monoclinic HfO2 (P21/c), C on O's site next to Nb on Hf's site, charge -2, spin 1/2, on the O site with 4 Hf at a mean 2.20 Å, about C1 symmetry, nucleus: Nb with 1 C at 1.99 Å and 6 O at 2.10 to 2.36 Å, part of the defect and with the most spin / r²SCAN on HSE06 geometries (remark: transition-metal guests' couplings missed their lab check; the orbital term is left out, and may be large; in a test radical the isotropic part was over 25% off the all-electron value) / anisotropic hyperfine constant b of ⁹³Nb (A∥ = a + 2b) -80.8 MHz